Computed values

Task: estimate the SevenNet-l3i5 (machine-learned potential) result for InNiSb (F-43m, cubic).
Answer: arithmetic mean of the Voigt and Reuss shear moduli 16.88 GPa, polycrystalline Young's modulus (Hill) 47.28 GPa, elastic stiffness coefficient c11 123.9 GPa, elastic stiffness coefficient c12 57.38 GPa, elastic stiffness coefficient c44 10.32 GPa and Poisson's ratio (Hill) 0.401

Q: What does r²SCAN give for TiW₆ (R-3m, rhombohedral)?
A: The density of states within about 0.4 eV of the Fermi energy is 0.448 states/eV per atom.